Calculated properties

We ran LAK on r2SCAN geometries on an O atom (bonded to 2 In and 2 Zn; 3.04 Å from the defect) at an O vacancy (charge +2; the missing O was bonded to 2 In and 1 Zn; nearest metals Zn at 2.1 Å, In at 2.5 Å, In at 2.5 Å, Zn at 2.6 Å and In at 3.4 Å) in In-Zn-O in the amorphous phase (In:Zn at. ratio 5:1) (remark: such values missed their lab check; a learned potential made the glass) and found that its ¹⁷O NMR quadrupolar coupling parameter C_Q is -2.91 MHz. We ran HSE06 on r2SCAN geometries on an O atom (bonded to 4 Zn; 3.32 Å from the defect) at an O vacancy holding one H (charge +1; as H on metal; the missing O was bonded to 4 Zn; nearest metals Zn at 1.9 Å, Zn at 1.9 Å, Zn at 2.1 Å, Zn at 2.6 Å and Zn at 3.2 Å) in In-Zn-O in the amorphous phase (In:Zn at. ratio 1:5) (remark: such values missed their lab check; a learned potential made the glass) and found that its ¹⁷O NMR quadrupolar coupling parameter C_Q is -2.62 MHz. We ran r2SCAN on an O atom (bonded to 3 In; 2.54 Å from the defect) at an O vacancy holding one H (charge -1; as H on metal; the missing O was bonded to 4 In; nearest metals In at 1.9 Å, In at 2.2 Å, In at 2.4 Å, In at 2.4 Å and In at 3.4 Å) in In2O3 with an amorphous structure (remark: such values missed their lab check; a learned potential made the glass; it may ionize in a larger cell; metals trap two of the electrons, and in HSE06 such forms are almost never as stable as charge +1; includes a lasting rearrangement of the glass) and found that its ¹⁷O NMR quadrupolar coupling parameter C_Q is 5.23 MHz and its EFG asymmetry parameter η is 0.41. When an O atom (bonded to 1 In and 2 Ga; 3.22 Å from the defect) at an O vacancy (charge 0; the missing O was bonded to 3 Ga; nearest metals Ga at 1.5 Å, Ga at 1.7 Å, Ga at 1.9 Å, Ga at 3.6 Å and Ga at 3.6 Å) in amorphous In-Ga oxide (In:Ga = 1:5) is calculated with LAK on r2SCAN geometries (remark: such values missed their lab check; a learned potential made the glass), the ¹⁷O NMR quadrupolar coupling parameter C_Q is 4.93 MHz. We ran LAK on r2SCAN geometries on an O atom (bonded to 2 In and 1 Ga at 1.81 to 2.15 Å) in amorphous In-Ga-Zn oxide (In:Ga:Zn = 2:3:1) (defect-free, quenched sample 8) (remark: such values missed their lab check; a learned potential made the glass) and found that its ¹⁷O NMR quadrupolar coupling parameter C_Q is 4.98 MHz. We ran HSE06 on r2SCAN geometries on an O atom (bonded to 1 Ga and 2 Zn; to 2 Ga and 2 Zn without the defect; 2.51 Å from the defect) at an O vacancy with one H 3.0 Å away (charge -1; as H on metal; the missing O was bonded to 2 Ga and 2 Zn; the metals nearest to the vacant site are Ga at 1.1 Å, Ga at 1.7 Å, Zn at 2.5 Å, Ga at 3.2 Å and Zn at 3.4 Å) in Ga-Zn-O in the amorphous phase (Ga:Zn at. ratio 2:1) (remark: such values missed their lab check; a learned potential made the glass; metals trap two of the electrons; includes a lasting rearrangement of the glass) and found that its ¹⁷O NMR quadrupolar coupling parameter C_Q is 4.56 MHz. We ran LAK on r2SCAN geometries on an O atom (bonded to 3 Zn; 3.39 Å from the defect) at interstitial H (charge +1; as a hydroxyl; nearest metals Zn at 2.3 Å, Zn at 2.3 Å, Zn at 2.4 Å, Zn at 2.6 Å and Zn at 2.9 Å) in amorphous Ga-Zn oxide (Ga:Zn = 1:5) (remark: such values missed their lab check; a learned potential made the glass) and found that its ¹⁷O NMR quadrupolar coupling parameter C_Q is 2.71 MHz. We ran LAK on r2SCAN geometries on an O atom (bonded to 1 Ga and 3 Zn; 3.36 Å from the defect) at interstitial H (charge +1; as a hydroxyl; nearest metals Zn at 2.4 Å, Zn at 2.5 Å, Zn at 2.5 Å, Zn at 2.7 Å and In at 3.2 Å) in amorphous In-Ga-Zn-O (In:Ga:Zn = 1:1:4) (remark: such values missed their lab check; a learned potential made the glass) and found that its ¹⁷O NMR quadrupolar coupling parameter C_Q is 3.57 MHz. We ran LAK on r2SCAN geometries on an O atom (bonded to 2 In and 2 Zn; 2.89 Å from the defect) at an O vacancy holding one H (charge +1; as H on metal; the missing O was bonded to 1 In and 3 Zn; nearest metals Zn at 1.7 Å, Zn at 2.2 Å, In at 2.2 Å, Zn at 2.5 Å and Zn at 3.2 Å) in amorphous In-Zn oxide (In:Zn = 1:3) (remark: such values missed their lab check; a learned potential made the glass) and found that its ¹⁷O NMR quadrupolar coupling parameter C_Q is -2.80 MHz. When an O atom (of a hydroxyl; neighbours Ga at 1.89 Å (which has 4 O), Zn at 2.03 Å (4 O); H at 0.999 Å; 1.0 Å from the defect) at interstitial H (charge +1; as a hydroxyl; nearest metals Ga at 2.4 Å, Zn at 2.4 Å, Zn at 2.5 Å, Zn at 2.9 Å and Zn at 3.0 Å) in Ga-Zn-O in the amorphous phase (Ga:Zn at. ratio 1:2) is calculated with r2SCAN (remark: such values missed their lab check; a learned potential made the glass; includes a lasting rearrangement of the glass), the ¹⁷O NMR quadrupolar coupling parameter C_Q is 6.60 MHz and the EFG asymmetry parameter η is 0.46. When an O atom (bonded to 4 In; 3.23 Å from the defect) at an O vacancy with one H 2.1 Å away (charge -1; as H on metal; the missing O was bonded to 2 In and 1 Ga; the metals nearest to the vacant site are Ga at 1.6 Å, In at 2.0 Å, In at 2.2 Å, In at 3.7 Å and Ga at 3.7 Å) in In-Ga-O in the amorphous phase (In:Ga at. ratio 1:1) is calculated with HSE06 on r2SCAN geometries (remark: such values missed their lab check; a learned potential made the glass; it may ionize in a larger cell; metals trap two of the electrons, and in HSE06 such forms are almost never as stable as charge +1), the ¹⁷O NMR quadrupolar coupling parameter C_Q is -1.84 MHz. We ran r2SCAN on an O atom (bonded to 1 In, 1 Ga and 1 Zn; 3.15 Å from the defect) at interstitial H (charge -1; as H on metal; nearest metals Ga at 1.6 Å, Zn at 2.7 Å, Ga at 3.1 Å, Ga at 3.2 Å and Zn at 3.3 Å) in amorphous In-Ga-Zn oxide (In:Ga:Zn = 1:4:1) (remark: such values missed their lab check; a learned potential made the glass; usually not the lowest form at this charge) and found that its ¹⁷O NMR quadrupolar coupling parameter C_Q is 4.73 MHz and its EFG asymmetry parameter η is 0.80. When an O atom (bonded to 3 In and 1 Zn; 2.69 Å from the defect) at interstitial H (charge +1; as a hydroxyl; nearest metals In at 2.6 Å, In at 2.6 Å, Ga at 2.6 Å, Ga at 2.7 Å and In at 3.0 Å) in amorphous In-Ga-Zn oxide (In:Ga:Zn = 3:2:1) is calculated with HSE06 on r2SCAN geometries (remark: such values missed their lab check; a learned potential made the glass; the sign means little, as η is near 1), the ¹⁷O NMR quadrupolar coupling parameter C_Q is -3.18 MHz. We ran LAK on r2SCAN geometries on an O atom (bonded to 2 Ga at 1.84 to 1.90 Å) in Ga2O3 with an amorphous structure (defect-free, melt-quenched sample 6) (remark: such values missed their lab check; a learned potential made the glass) and found that its ¹⁷O NMR quadrupolar coupling parameter C_Q is -4.48 MHz. We ran r2SCAN on an O atom (bonded to 1 In and 2 Ga; 3.25 Å from the defect) at interstitial H (charge -1; as a hydroxyl; nearest metals Ga at 2.5 Å, In at 2.6 Å, Ga at 2.8 Å, In at 2.9 Å and Ga at 2.9 Å) in In-Ga-O in the amorphous phase (In:Ga at. ratio 1:2) (remark: such values missed their lab check; a learned potential made the glass; metals trap two of the electrons, and in HSE06 such forms are almost never as stable as charge +1; includes a lasting rearrangement of the glass) and found that its ¹⁷O NMR quadrupolar coupling parameter C_Q is 3.18 MHz and its EFG asymmetry parameter η is 0.43. When an O atom (bonded to 1 Ga and 2 Zn at 1.82 to 1.95 Å) (the 3rd highest in coupling of 3 such) in Ga-Zn-O in the amorphous phase (Ga:Zn at. ratio 1:1) (defect-free, melt-quenched sample 5) is calculated with LAK on r2SCAN geometries (remark: such values missed their lab check; a learned potential made the glass), the ¹⁷O NMR quadrupolar coupling parameter C_Q is 3.64 MHz.